Computed values

compound & symmetry & expt. & functional & ΔEf [eV per atom] \\
\hline
Mg₆GeO₈ & No. 225 & - & hybrid DFT (HSE06) & -2.61 \\
TcNi7 & Fm-3m & - & OFR2 & 0.08 \\
BaAs₂ & No. 7 & - & r²SCAN+rVV10 & -0.99 \\
Cu₂ZnSnSe₂S₂ & No. 42 & - & DFT (r2SCAN) & -0.52 \\
Fe3Co3Si2 & R3m & - & DFT (r2SCAN) & -0.38 \\
Fe₂Co₃ & No. 139 & - & OFR2 & -0.09 \\
Al₂VO₅ & No. 63 & - & hybrid DFT (HSE06) & -2.92 \\
Sr3Fe2O5Br2 & I4/mmm & - & HSE06+D3 & -2.44 \\
BaCu3O4 & Cmmm & - & DFT (r2SCAN) & -1.31 \\
Fe3Ni12Ge & P4/mmm & - & DFT (r2SCAN) & -0.15 \\
wurtzite InN & No. 186 & formation enthalpy = -4.2 kcal/mol (298 K) & DFT (r2SCAN) & -0.10 \\
MgGa₂GeN₄ & No. 121 & - & r²SCAN+rVV10 & -0.73 \\